Crystal  Space group  Theory  Result
SnCu$_{8}$S$_{8}$  P$\bar{4}$m2, #115  r2SCAN  field gradient Vzz (Sn) -0.38 ×10²¹ V/m²; field gradient's asymmetry (Sn) 0.00
Ga$_{3}$CuRh$_{4}$La$_{2}$  P$\bar{4}$m2, #115  r2SCAN  field gradient Vzz (La) -0.50 ×10²¹ V/m²; field gradient's asymmetry (La) 0.05; quadrupole coupling size (La) 2.48 MHz; highest NQR line (La) 0.531 MHz; field gradient Vzz (Cu) -1.15 ×10²¹ V/m²; field gradient's asymmetry (Cu) 0.00
Rh5CuIn4  P4/mmm  r2SCAN  field gradient Vzz (Cu) 2.24 ×10²¹ V/m²; field gradient's asymmetry (Cu) 0.00; quadrupole coupling size (Cu) 11.9 MHz; highest NQR line (Cu) 5.95 MHz
AgMg$_{2}$Ba  Cmcm, #63  r2SCAN  field gradient Vzz (Ba) 4.84 ×10²¹ V/m²; field gradient's asymmetry (Ba) 0.07; quadrupole coupling size (Ba) 27.6 MHz; highest NQR line (Ba) 13.8 MHz; field gradient Vzz (Mg) 0.94 ×10²¹ V/m²; field gradient's asymmetry (Mg) 0.71
RhFeCoO$_{4}$  P4$_{1}$22, #91  r2SCAN+U  field gradient Vzz (Rh) -0.87 ×10²¹ V/m²; field gradient's asymmetry (Rh) 0.41
CdMgPbO$_{4}$  Imma, #74  r2SCAN  field gradient Vzz (Cd) -3.65 ×10²¹ V/m²; field gradient's asymmetry (Cd) 0.54
troilite FeS  -  r2SCAN  field gradient Vzz (Fe) -4.56 ×10²¹ V/m²; field gradient's asymmetry (Fe) 0.61
Cs$_{2}$GeSe$_{2}$S  C2/m, #12  r2SCAN+rVV10  field gradient Vzz (Ge) -7.93 ×10²¹ V/m²; field gradient's asymmetry (Ge) 0.85; quadrupole coupling size (Ge) 37.6 MHz; highest NQR line (Ge) 5.88 MHz; field gradient Vzz (S) -14.7 ×10²¹ V/m²; field gradient's asymmetry (S) 0.53
ZnMoTi$_{3}$  Cmcm, #63  r2SCAN  field gradient Vzz (Mo) -2.47 ×10²¹ V/m²; field gradient's asymmetry (Mo) 0.01; quadrupole coupling size (Mo) 1.31 MHz; highest NQR line (Mo) 0.394 MHz; field gradient Vzz (Zn) 0.10 ×10²¹ V/m²; field gradient's asymmetry (Zn) 0.80
Hf2Nb4In3C3  C2/c  r2SCAN  field gradient Vzz (Hf) 9.36 ×10²¹ V/m²; field gradient's asymmetry (Hf) 0.27; quadrupole coupling size (Hf) 763 MHz; highest NQR line (Hf) 162 MHz
Pd$_{2}$FrO$_{3}$  R$\bar{3}$m, #166  r2SCAN  field gradient Vzz (Fr) -47.8 ×10²¹ V/m²; field gradient's asymmetry (Fr) 0.00; field gradient Vzz (O) -5.11 ×10²¹ V/m²; field gradient's asymmetry (O) 0.89; quadrupole coupling size (O) 3.16 MHz; highest NQR line (O) 0.852 MHz
triclinic C₁₃H₇CdNO₅  P1̄, No. 2  r2SCAN+rVV10  field gradient Vzz (N) -4.73 ×10²¹ V/m²; field gradient's asymmetry (N) 0.21; quadrupole coupling size (N) 2.34 MHz; highest NQR line (N) 1.88 MHz; field gradient Vzz (Cd) -4.75 ×10²¹ V/m²; field gradient's asymmetry (Cd) 0.67
In$_{3}$Au$_{2}$Mg$_{3}$  P$\bar{6}$2m, #189  r2SCAN  field gradient Vzz (Mg) 1.24 ×10²¹ V/m²; field gradient's asymmetry (Mg) 0.42; quadrupole coupling size (Mg) 5.96 MHz; highest NQR line (Mg) 1.73 MHz; field gradient Vzz (In) 5.22 ×10²¹ V/m²; field gradient's asymmetry (In) 1
Fe$_{2}$As$_{3}$Te  Pm, #6  r2SCAN  field gradient Vzz (Te) -22.2 ×10²¹ V/m²; field gradient's asymmetry (Te) 0.38
Zr3OsCu  Cmcm  r2SCAN  field gradient Vzz (Cu) -1.74 ×10²¹ V/m²; field gradient's asymmetry (Cu) 0.08; quadrupole coupling size (Cu) 9.26 MHz; highest NQR line (Cu) 4.63 MHz
Sc$_{2}$Pt$_{2}$O$_{7}$  Fd$\bar{3}$m, #227  r2SCAN  field gradient Vzz (Sc) -3.19 ×10²¹ V/m²; field gradient's asymmetry (Sc) 0.00; quadrupole coupling size (Sc) 17.0 MHz; highest NQR line (Sc) 3.64 MHz